HfZn2Ge (space group P4/mmm) was studied in r²SCAN, where its net magnetization equals 0.00 Bohr magnetons per atom.
ordered MgSiAs0.5P1.5 (space group C2) was studied in HSE06, where its net magnetization equals 0.00 Bohr magnetons per atom.
Within r²SCAN, Mn13Si2 (space group P-1) (remark: the magnetic order is undecided) is found to have a net magnetization of 0.00 Bohr magnetons per atom.
Y5CuSe4 (space group C2/m) was studied in r²SCAN, where its net magnetization equals 0.00 Bohr magnetons per atom.